Calculated properties

trigonal MnSe2 (P-3m1), on the lattice of MnS2
functional: r2SCAN+rVV10
remark: without LO-TO splitting
highest phonon wavenumber at q = 0 (without LO–TO splitting): 326 cm^-1

monoclinic Ta4CP (C2/m)
functional: SevenNet-0 (machine-learned potential)
remark: doubtful: it relaxed to a cell whose proportions differ from the given one's by over 8%; without LO-TO splitting
highest phonon wavenumber at q = 0 (without LO–TO splitting): 575 cm^-1

MgCoSb (F-43m)
functional: r²SCAN
remark: without LO-TO splitting
highest phonon wavenumber at q = 0 (without LO–TO splitting): 262 cm^-1

monoclinic AgAu2TeSe3I (Cm)
functional: r²SCAN
remark: without LO-TO splitting
highest phonon wavenumber at q = 0 (without LO–TO splitting): 220 cm^-1

tetragonal Mg3Hg2Se5 (I-4m2)
functional: PBEsol
remark: without LO-TO splitting
highest phonon wavenumber at q = 0 (without LO–TO splitting): 309 cm^-1

monoclinic PdSnS4 (C2/m)
functional: rev-vdW-DF2
remark: without LO-TO splitting
highest phonon wavenumber at q = 0 (without LO–TO splitting): 331 cm^-1

PbCdZn6Se8 (P-42m)
functional: PBEsol
remark: without LO-TO splitting
highest phonon wavenumber at q = 0 (without LO–TO splitting): 219 cm^-1

trigonal SrSn2Te3 (P-3m1)
functional: PBEsol
remark: without LO-TO splitting
highest phonon wavenumber at q = 0 (without LO–TO splitting): 141 cm^-1

trigonal Mg2Zn4Se3Te3 (P3m1)
functional: PBEsol
remark: without LO-TO splitting
highest phonon wavenumber at q = 0 (without LO–TO splitting): 313 cm^-1

rhombohedral Hg2Mg3S2Te3 (R3m)
functional: PET-OMat-S (machine-learned potential)
remark: without LO-TO splitting
highest phonon wavenumber at q = 0 (without LO–TO splitting): 350 cm^-1

MnFe2Ge3 (Cmmm)
functional: r²SCAN
remark: without LO-TO splitting
highest phonon wavenumber at q = 0 (without LO–TO splitting): 314 cm^-1

idealized high-cristobalite GaPO4
functional: PBEsol
remark: without LO-TO splitting
highest phonon wavenumber at q = 0 (without LO–TO splitting): 1162 cm^-1

BaCu2GeS3Se (P1), -1% biaxial strain in the (100) plane
functional: PBEsol
remark: without LO-TO splitting
highest phonon wavenumber at q = 0 (without LO–TO splitting): 384 cm^-1

L12 VPd3, +2.4% biaxial strain in the (111) plane
functional: SevenNet-0 (machine-learned potential)
remark: not the ground state; without LO-TO splitting
highest phonon wavenumber at q = 0 (without LO–TO splitting): 178 cm^-1

TiAl3-type Pd3In
functional: SOGGA
remark: without LO-TO splitting
highest phonon wavenumber at q = 0 (without LO–TO splitting): 213 cm^-1

YCrF6 (R-3), -1.5% biaxial strain in the (0001) plane
functional: PBE0
remark: without LO-TO splitting
highest phonon wavenumber at q = 0 (without LO–TO splitting): 647 cm^-1